{"compound": "intermediate of the gas-phase reaction HfCp2Cl2 + HOSiH2OSiH2OH → Hf(OSiH2OSiH2OH)CpCl2 + CpH", "system": "singlet, whose only reacting bonds are the old H-O and the new Hf-O and the new H-C; path: direct proton transfer from the second OH; second reactant: a molecular model of a pair of neighbouring silanols; surface modeled: silica", "method": "ωB97X-D3(BJ)", "entropy minus the summed entropies of the isolated reactants, all at 1 bar and 298 K [J/(mol K)]": -196.6, "length of the extra hafnium-oxygen bond connecting the two reaction partners [angstrom]": 1.98, "Hf-O Mayer bond order (extra bond between the reactants)": 0.93, "overall charge on the first reactant's atoms by Hirshfeld (stockholder) partitioning [e]": 0.12}
{"compound": "reactant complex of the gas-phase oxidative addition Mo(CH2CHCH2)Cp(CO) + HI → MoH(CH2CHCH2)CpI(CO)", "system": "2S+1 = 1", "method": "ωB97X-D3(BJ)", "entropy minus the summed entropies of the isolated reactants, all at 1 bar and 298 K [J/(mol K)]": -148.7, "overall charge on the first reactant's atoms by Hirshfeld (stockholder) partitioning [e]": -0.19}